Calculated properties

Task: estimate the r2SCAN+U result for FeMoO₃ (R3̄).
Answer: maximum local moment m_max 3.90 μB, magnetisation μ0M 0.00 T and ferromagnetic stabilization energy relative to the lowest competing magnetic order -289 meV per magnetic atom

Task: estimate the r2SCAN result for the (101̄2) face of Be₂C₂SSc₂ (P6₃/mmc).
Answer: specific surface energy 1.5 J/m^2

Task: estimate the r2SCAN result for As₂BaTi (P4/nmm).
Answer: ΔHf -1.2 eV per atom

Q: What does r2SCAN give for the (112̄0) face of BaF₄HMnPSr₂ (R3m)?
A: The specific surface energy is 0.7 J/m^2.

Task: estimate the r2SCAN result for the (110) face of W₂Mo₂CH₂ (Pbam).
Answer: WF 4.3 eV

Task: estimate the r2SCAN result for IrOsTi₃ (I4mm).
Answer: ΔHf -0.8 eV per atom

Q: What does r2SCAN+rVV10 give for B₄CN₄ (R3̄c)?
A: The rigidity modulus is 99 GPa and the Young's modulus (Y) is 242 GPa.

Q: What does r2SCAN+rVV10 give for MoO₅Pt (Cmcm)?
A: The theoretical band gap Eg is 0.6 eV.

Q: What does r2SCAN+U give for O₅Ti₂Zr (P2₁/c)?
A: The density ρ is 4.96 g/cm3 and the formation energy with respect to competing phases is 26 meV/atom.

Task: estimate the HSE06 result for Ba2La4Al3Ti2WO18 (P-3).
Answer: theoretical direct gap Eg^dir 1.27 eV, density ρ 6.91 g/cm3 and formation energy with respect to competing phases 96 meV/atom

Q: What does HSE06 give for Pt₄Sb₄Zr₃ (P4̄3m)?
A: The theoretical direct gap Eg^dir is 1.70 eV.

Task: estimate the r2SCAN result for FeNb₂ (Pmmm).
Answer: magnetic moment 0.4 μ_B/atom

Q: What does HSE06 give for Cd₃Fe₄Ga₄MnS₁₆ (P4̄2m)?
A: The theoretical band gap Eg is 1.7 eV.

Task: estimate the r2SCAN result for CoGaMn₂ (Cmcm).
Answer: cell volume per atom 13 A^3/atom

As measured, CdSe (P63mc) has a shear modulus of 15.3 GPa and a Young's modulus of 42 GPa.
Task: estimate the r2SCAN+rVV10 result for CdSe (I432).
Answer: rigidity modulus 5 GPa and Young's modulus (Y) 15 GPa

Q: What does r2SCAN+U give for Mo₃O₆Y (Ia3̄)?
A: The cell volume per atom is 13 A^3/atom.